Computed values

## cubic Pd$_2$AlSi (Fm-3m, #225)
anisotropic Eliashberg theory in PBEsol results
critical temperature within the anisotropic Migdal–Eliashberg formalism: 3.4 K

## YbInGa (P63mc)
DFT (r2SCAN) results
r2SCAN electron-phonon resistivity at 300 K in the lowest-resistivity direction: 16.05 μΩ-cm
ρ$_{max}$/ρ$_{min}$ over crystal directions in r2SCAN: 2.51
r2SCAN electron-phonon resistivity at 77 K in the Ziman approximation: 3.83 μΩ-cm
temperature coefficient of resistivity (TCR) due to electron-phonon scattering at 300 K, calculated with r2SCAN: 0.349 % per K
Drude mean free time of electrons at 300 K from the r2SCAN functional: 51.0 fs
intraband plasma energy at the r2SCAN level: 2.19 eV

## rhombohedral Na$_4$HgP$_2$ (R-3m, #166)
r2SCAN+rVV10 with independent particles and r2SCAN+rVV10's gap, where absorption reaches 1 per μm results
remark: by direct transitions alone, 0.60 eV above the indirect gap
photon energy at which the absorption coefficient reaches 1 μm⁻¹: 1.77 eV

## hexagonal Ag$_4$PbSI$_4$ (P6$_3$mc, #186)
DFT (r2SCAN) results
cell volume per atom: 34 Å³ per atom